DFT results

compound	symmetry	case	method	remark	energy of substitution [eV]
wurtzite-kesterite ZnCu$_{2}$SiS$_{4}$	-	$\mathrm{Sb_{Si}}$ center, site fraction 1/4	optPBE-vdW	doubtful: it includes the strain energy of another functional's geometry	2.31
tetragonal NbLaNaKO$_{5}$	P4/nmm	$\mathrm{Mo_{Nb}}$ center, site fraction 1/4	DFT-PBEsol	-	3.05
BaSrRhGe	R3m	Hf substituting for Sr, 1 in 7	PET-OMat-S (machine-learned potential)	-	0.70
Ba2LaRuO6	P-1, #2	substitutional hafnium on the lanthanum site (Hf_La), 1 in every 4 substituted	PET-OMat-S+D3(BJ) (machine-learned potential)	not the ground state	-1.38
rock-salt GaN	-	$\mathrm{Ta_{Ga}}$ center, site fraction 1/27	MACE-MPA-0 (machine-learned potential)	-	-1.31
monoclinic Hf$_{2}$S$_{2}$SeTe	Pm	$\mathrm{Y_{Hf}}$ center (next to 2 S, 2 Se and 2 Te), site fraction 1/8	SevenNet-l3i5+D3(BJ) (machine-learned potential)	-	-0.43
orthorhombic cadmium mercury zinc selenide (CdHgZn$_{2}$Se$_{4}$)	Pmm2	$\mathrm{In_{Hg}}$ center, site fraction 1/4	optPBE-vdW	doubtful: it includes the strain energy of another functional's geometry	-0.35
tetragonal intermetallic Ti$_{3}$Cu$_{4}$	I4/mmm	$\mathrm{W_{Ti}}$ center (10-fold site), site fraction 1/15	DFT-PBEsol	-	1.51
anti-ReO3 Cu$_{3}$N	-	$\mathrm{Na_{Cu}}$ center, site fraction 1/24	PET-OMat-S (machine-learned potential)	-	-0.27
rhombohedral intermetallic Ba$_{7}$Al$_{10}$	R$\bar{3}$m	$\mathrm{Zn_{Al}}$ center (site 2 of 3), site fraction 1/20	DFT-PBEsol	-	0.20
ZnS	P3m1	I substituting for S (site 6 of 8), 1 in 24	PBEsol+D3(BJ)	doubtful: it includes the strain energy of another functional's geometry	2.70
hexagonal Cr$_{2}$W$_{2}$CN$_{3}$	P$\bar{6}$m2	$\mathrm{B_{C}}$ center, site fraction 1/4	MS0	-	-0.54
6R-TaS2	R3m	Te substituting for Ta (site 2 of 2), 1 in 8	PET-OMAD-S (machine-learned potential)	doubtful: it includes the strain energy of another functional's geometry	4.90
trigonal zirconium titanium nickel antimonide (Zr$_{3}$Ti$_{3}$NiSb$_{2}$)	P31m	vanadium at the Ti position, site fraction 1/9	PET-OMAD-S (machine-learned potential)	-	0.69
B27-TiB	-	$\mathrm{Br_{B}}$ center, site fraction 1/16	DFT (r2SCAN)	-	3.72
kyanite (Al$_{2}$SiO$_{5}$)	-	$\mathrm{Mg_{Al}}$ center (site 2 of 4), site fraction 1/8	DFT (r2SCAN)	-	3.71